Calculated properties

We ran transition-state theory on optB88-vdW//r2SCAN+rVV10 on bis(cyclopentadienyl)ruthenium adsorbed on a full inhibitor layer of butylphosphonic acid (bound by BuPO3H2 → PC4H10O3* + ½ H2; 5.4 per nm²) on clean (111) facet of Cu (surface cell area 1.48 nm²) (remark: not checked against measurements; with estimated vibrations) and found that its log10 of the rate constant of molecular desorption in s⁻¹ (150 °C) is 10.7, its log10 of the rate constant of molecular desorption in s⁻¹ (250 °C) is 11.8 and its log10 of the rate constant of molecular desorption in s⁻¹ (350 °C) is 12.5.

When an O atom (bonded to 2 In and 1 Ga at 1.89 to 2.10 Å) in amorphous In-Ga mixed oxide with a molar In-to-Ga ratio of 1:2 (non-defective cell, melt-quench realization 2) is calculated with r2SCAN (remark: such values missed their lab check; a learned potential made the glass), the quadrupole coupling C_Q of ¹⁷O is 5.03 MHz and the field-gradient asymmetry η is 0.37.

We ran DD-PBE0 on r2SCAN+rVV10 geometries on rock-salt MgO with 12 Be for Mg in 16 formula units (lowest arrangement found, stress-free, space group I4132) (remark: not checked against measurements; the rock-salt cell is probably only metastable; the structure is a saddle, not a minimum) and found that its calculated band gap is 9.67 eV.

We ran harmonic transition-state theory on r2SCAN+rVV10//rev-vdW-DF2 on Cl abstraction from SiCl2OC(CH3)(CHC(CH3)(O))* by the Ru/Si-terminated CsCl-type RuSi(110) surface to give SiClOC(CH3)(CHC(CH3)(O))* and Cl* (remark: the same calculation in rev-vdW-DF2 missed its lab check on barriers; the saddle has no imaginary mode on a rigid slab) and found that its log10 of the forward rate constant in s⁻¹ (200 °C) is 5.3, its log10 of the forward rate constant in s⁻¹ (300 °C) is 6.6, its log10 of the forward rate constant in s⁻¹ (400 °C) is 7.6 and its log10 of the backward rate constant in s⁻¹ (300 °C, per site at unit coverages) is 12.4.

We ran BEEF-vdW on rescaled rev-vdW-DF2 geometries on Co/Si-terminated CoSi(100) with one Si atom 0.6 Å below the surface replaced by Zn (remark: the same calculation in rev-vdW-DF2 missed its lab check on pure metals; the clean slab may be magnetic) and found that its substitution energy (Zn taken from solid Zn, Si returned to solid Si) is 0.98 eV.

We ran PBEsol on Sn_Ni in B31 NiSi (remark: not checked against measurements) and found that its relaxation volume is 15.7 Å³, its slope of the formation energy with tensile biaxial strain in the (001) plane is -269 meV/% and its slope of the formation energy with tensile strain under uniaxial stress along [100] is -39 meV/%.

We ran r2SCAN on an O vacancy holding one H in amorphous InGaZnO4 of low density (5.24 g/cm³) (mean over sites, Fermi level at the conduction band minimum, against ½O2 and ½H2) (remark: a learned potential made the glass; not checked against measurements; some of its traps are shallow in r2SCAN, and may ionise in a larger cell) and found that its formation energy (charge -1) is 4.53 eV.

When the reaction AlHI2* → AlHI* + I* on Al/Ir-terminated IrAl(110) is calculated with harmonic transition-state theory on r2SCAN+rVV10//rev-vdW-DF2 (remark: the same calculation in rev-vdW-DF2 missed its lab check on barriers; the barrier may be too low, as DFT didn't follow the whole path), the log10 of the reaction probability per collision from the gas (300 °C) is 0.0.

When an O atom (bonded to 2 In and 1 Ga; 3.21 Å from the defect) at interstitial H (charge -1; as a hydroxyl; nearest metals In at 2.6 Å, Ga at 2.6 Å, In at 2.6 Å, Ga at 2.9 Å and Ga at 3.3 Å) in amorphous In-Ga-Zn oxide (In:Ga:Zn = 1:2:1) is calculated with r2SCAN (remark: such values missed their lab check; a learned potential made the glass; metals trap two of the electrons, and in HSE06 such forms are almost never as stable as charge +1; includes a lasting rearrangement of the glass), the quadrupole coupling C_Q of ¹⁷O is 4.99 MHz and the field-gradient asymmetry η is 0.77.

When an O vacancy with added F near the interface of amorphous HfO2 on amorphous SiO2 (0.3 Å into the amorphous HfO2 from interface 1) is calculated with HISS (remark: one site in one model; a metastable level in HSE06; its depth differs with its charge; the same calculation in HSE06 missed its lab check), the transition level above valence band of amorphous HfO2 (+1/0) is 5.55 eV.

When a 5-layer stack of MoS2 in AbA CaC AbA BaB AbA stacking (registry given bottom first, anions in caps) is calculated with HSE06 on r2SCAN+rVV10 geometries (remark: not checked against measurements), the conduction band minimum relative to the vacuum above (at K) is -4.270 eV, the share of the conduction band minimum on layer 1 from the bottom is 0.00 %, the share of the conduction band minimum on layer 2 from the bottom is 100 %, the share of the conduction band minimum on layer 3 from the bottom is 0.00 %, the share of the conduction band minimum on layer 4 from the bottom is 0.00 % and the share of the conduction band minimum on layer 5 from the bottom is 0.00 %.

We ran r2SCAN+rVV10//rev-vdW-DF2 on adsorbed layer of Cl atoms on Si-terminated TaSi2(10-12) (supercell area of 1.53 nm²) (remark: not checked against measurements; the surface itself rearranges) and found that its mean formation energy per adsorbate (7.9 per nm², against Cl2(g)) is -2.17 eV and its mean formation energy per adsorbate (11.1 per nm², against Cl2(g)) is -1.91 eV.

We ran harmonic transition-state theory on optB88-vdW//rev-vdW-DF2 on the reaction Al(CH3)2ClI* → Al(CH3)ClI* + CH3* on Al-terminated γ-TiAl(110) (remark: the same calculation in rev-vdW-DF2 missed its lab check on barriers) and found that its log10 of the forward rate constant in s⁻¹ (200 °C) is 0.3, its log10 of the forward rate constant in s⁻¹ (300 °C) is 2.5, its log10 of the forward rate constant in s⁻¹ (400 °C) is 4.0 and its log10 of the backward rate constant in s⁻¹ (300 °C, per site at unit coverages) is 1.0.

When the reaction O-H* + MoF6 → O-MoF5* + HF (first ligand exchange) on hydroxylated (0001) surface of α-Al2O3 with a bridging OH density of 15.3 nm⁻² (1.37 nm² supercell) is calculated with r2SCAN+rVV10, the length of the new Mo-O bond in the product is 1.76 Å.

When a free-standing (010) film of 7 cation layers cut from monoclinic (P21/c) Hf0.5Zr0.5O2 (Hf and Zr in alternate planes, bare) is calculated with HSE06 on r2SCAN+rVV10 geometries (remark: not checked against measurements), the surface energy (mean of both faces) is 1.39 J/m2, the energy relative to the bulk monoclinic (P21/c) phase is 328.8 meV per cation and the magnitude of the difference between its faces' vacuum levels is 0.03 eV.

We ran rev-vdW-DF2 on MoO(HCl)(NH)Cl bound to the (001) face of β-Mo2N terminated by both molybdenum and nitrogen (remark: some starts fell apart, so it may be short-lived) and found that its shortest bond from adsorbate Mo to surface Mo is 2.73 Å, its shortest bond from adsorbate Cl to surface Mo is 2.57 Å, its shortest bond from adsorbate N to surface Mo is 2.02 Å, its shortest bond from adsorbate O to surface Mo is 2.02 Å, its longest Mo-Cl bond length within the adsorbate is 2.84 Å and its Cl-H bond length within the adsorbate is 1.36 Å.

When the gas-phase dissociative electron attachment e⁻ + SiMe3Br → SiMe2Br⁻ + CH3 is calculated with ωB97M-V//ωB97X-D3(BJ) (remark: not checked against measurements), the thermochemical threshold energy at 0 K is 2.27 eV.

We ran r2SCAN on Cl substituting for Al at the coincidence interface of NiAl(110) with Si-terminated 3C-SiC(111) (substituting for Al 0.6 Å from the interface plane, one solute atom per 1.16 nm², matched at 10:14 surface cells, rotated by 10.9°, SiC strained by 1.4% and -0.6%) (remark: not checked against measurements; an idealized interface, with no sites tried inside the SiC; the solute relaxes over 1 Å off that site) and found that its segregation energy from a substitutional site in bulk NiAl (negative if bound) is -2.30 eV.

When SiMe2(OMe)2 adsorbed on α-cristobalite SiO2(101) with 4.9 single silanols per nm² (molecular adsorption, coverage 0.61 nm⁻²) is calculated with r2SCAN+rVV10, the deformation energy of the surface is 0.23 eV, the deformation energy of the adsorbate is 0.14 eV, the interaction energy of the deformed adsorbate and surface is -1.43 eV and the nonlocal dispersion term of the adsorption energy is -0.38 eV.

When CHF3 on O-precovered Ru(0001) (quarter monolayer, hcp hollows, 2×2 periodicity) (molecular adsorption, coverage 0.99 nm⁻²) is calculated with r2SCAN+rVV10, the net Bader charge on the adsorbate is -0.02 e and the work function change on adsorption is -0.18 eV.

When crystalline InGaZnO4 (R3m) at a substitutional Ge doping level of 3.1×10²¹/cm³ (Ga-site fraction 25%) (crystalline, Ga and Zn in distinct layers, ordered neutral dopants, lattice constants fixed at pristine r2SCAN values, SOC neglected) is calculated with LAK on r2SCAN geometries (remark: not checked against measurements), the shift of the valence band edge on doping (aligned at the host's cores) is -0.132 eV, the spectral weight kept by the valence band edge is 98 %, the share of the valence band edge on Ge is 0.1 %, the shift of the conduction band edge on doping (aligned at the host's cores) is -0.282 eV, the spectral weight kept by the conduction band edge is 97 % and the share of the conduction band edge on Ge is 8.1 %.

We ran RPBE on the asymmetric 33.6° grain boundary (-2 -13 5)/(-3 -3 2) (Σ33) in L12 Al3Sc (remark: not checked against measurements; a lower structure may exist) and found that its grain boundary energy is 1.02 J/m².

When a 5-layer stack of WSe2 in AbA CaC AbA BcB CbC stacking (registry given bottom first, anions in caps) is calculated with rev-vdW-DF2 with spin-orbit coupling (remark: not checked against measurements), the valence band maximum relative to the vacuum above (at Γ) is -5.071 eV, the share of the valence band maximum on layer 1 from the bottom is 1 %, the share of the valence band maximum on layer 2 from the bottom is 10 %, the share of the valence band maximum on layer 3 from the bottom is 32 %, the share of the valence band maximum on layer 4 from the bottom is 44 % and the share of the valence band maximum on layer 5 from the bottom is 13 %.

When the gas-phase reaction Co(CO)2(NO)(NCMe) → Co(CO)2(NO) + MeCN (NCMe: acetonitrile) is calculated with PBE0-D3(BJ) (remark: this method missed its lab check), the bond dissociation enthalpy at 298 K is 93.8 kJ/mol and the reaction entropy at 298 K and 1 bar is 146 J/(mol K).

When the reaction RhCp(CO)2* → Rh(cyclo[CCHCHCHCH])(CO)2* + H* on Al/Rh-terminated RhAl(110) is calculated with r2SCAN+rVV10//rev-vdW-DF2 (remark: this method puts whole depositions too far uphill), the reaction energy (each species adsorbed separately) is -0.18 eV.

When Au_Si in beta-Si3N4 (charge-state-specific ground-state geometry) is calculated with r2SCAN (remark: not checked against measurements), the relaxation volume (charge -3, Fermi level at the valence band top) is 13.8 Å³, the relaxation volume (charge -3, Fermi level at the conduction band bottom) is 6.9 Å³, the slope of the formation energy with tensile biaxial strain in the (001) plane (charge -3, Fermi level at the valence band top) is -333 meV/%, the slope of the formation energy with tensile strain under uniaxial stress along [100] (charge -3, Fermi level at the valence band top, minimum over orientations) is -169 meV/% and the slope of the formation energy with tensile strain under uniaxial stress along [100] (charge -3, Fermi level at the valence band top, maximum over orientations) is 15 meV/%.

When gaseous OH (name: hydroxyl radical) is calculated with ωB97M-V without VV10//ωB97X-D3(BJ) (remark: not checked against measurements), the mean static electronic polarizability is 1.08 Å³.

When the reaction In(tfac)2* + Htfac(g) → In(tfac)3* + H* (on O) (tfac = trifluoroacetylacetonate) at a top In atom (originally bonded to 5 O) on clean (111) surface of bixbyite In2O3 (1.78 nm² supercell) is calculated with HSE06-D3(BJ)//r2SCAN+rVV10 (remark: not checked against measurements; a state may be metastable; crowded by its periodic images), the reaction energy of the ligand's uptake is -1.24 eV.

When Hf_Ge in zinc-blende GeSi (ordered structure, neutral charge state, off-center Hf, defect concentration 1×10²⁰ cm⁻³) is calculated with r2SCAN + T-matrix and Boltzmann transport (remark: this method missed its lab check; the real, disordered material conducts heat much less well), the mean phonon-defect scattering rate (0.5 THz) is 0.088 ns⁻¹, the mean phonon-defect scattering rate (1 THz) is 3.3 ns⁻¹, the mean phonon-defect scattering rate (1.5 THz) is 33 ns⁻¹, the mean phonon-defect scattering rate (2 THz) is 160 ns⁻¹, the mean phonon-defect scattering rate (3 THz) is 120 ns⁻¹ and the mean phonon-defect scattering rate (4 THz) is 86 ns⁻¹.

When Ca_i in amorphous Ta2O5 (q = +2, cell-to-cell mean) is calculated with r2SCAN (remark: a learned potential made the glass), the Bader charge of Ca (at the transition state of migration) is 1.58 e, the net spin moment (at the transition state of migration) is 0 μB, the distance from Ca to its nearest atom (at the transition state of migration) is 2.15 Å and the strain energy of the glass (at the transition state of migration) is 2.31 eV.

We ran ωB97M-V/SMD//B3LYP-D4 on the aqueous cleavage of the Si-Si bond of Si(OH)3-SiH3 (a cluster model of silicon) by H2F3⁻ (3 further explicit waters, etchant at 1 mol/L, associative path) (remark: this method missed its lab check) and found that its gas-phase electronic part of the Gibbs energy barrier at 25 °C is -56.8 kJ/mol, its continuum solvation part of the Gibbs energy barrier at 25 °C is 40.6 kJ/mol, its zero-point part of the Gibbs energy barrier at 25 °C is 11.9 kJ/mol, its thermal enthalpy part of the Gibbs energy barrier at 25 °C is -1.4 kJ/mol and its entropic (-TΔS) part of the Gibbs energy barrier at 25 °C is 56.6 kJ/mol.

When the gas-phase reaction SiCl(CH3)3 + cyclo[NHSiH2NHSiH2] → Si(CH3)3(NHSiH2NHSiH2Cl) (second reactant: a molecular model of a silazane ring of two Si; surface modeled: silicon nitride) is calculated with ωB97X-D3(BJ), the Hirshfeld charge on the less positive Si at the reaction site in the product is 0.39 e and the Hirshfeld charge on the more positive Si at the reaction site in the product is 0.42 e.